Calculated properties

compound	space group	system	method	remark	result
a-SiO2/ML-MoS2	-	S atom (bonded to 3 Mo at 2.39 Å; 2.8 Å from the defect's centre; 1.5 Å into the monolayer MoS2 from the interface) at an O dangling bond (backed by one Si) (charge -1; 0.7 Å into the amorphous SiO2 from the interface) in a stack	r²SCAN ΔSCF on HSE06+D3(BJ) geometries	atoms' shifts narrowly missed their lab check; one small model of the interface	core-level S 2p binding-energy shift (relative to the mean line inside the monolayer MoS2 without the defect) -0.48 eV
C	No. 227	S–H defect pair (S(C)–H(i)), charge +1, atom: S with 1 H at 1.28 Å and 4 C at 1.71 to 1.80 Å, part of the defect	PBEsol ΔSCF on r²SCAN geometries	such values missed their lab check, which had only other elements	S 2p core-level shift with respect to S_C in the +2 charge state -2.49 eV